Computed values

Cu5Ge (C2/m, monoclinic) by r²SCAN => shortest Cu–Cu distance 2.51 Å, minimum Cu–Ge interatomic distance 2.52 Å
CaCu2PdSi (Imm2, orthorhombic) by r²SCAN => minimum Cu–Si interatomic distance 2.31 Å, minimum Pd–Si interatomic distance 2.36 Å, minimum Ca–Cu interatomic distance 3.04 Å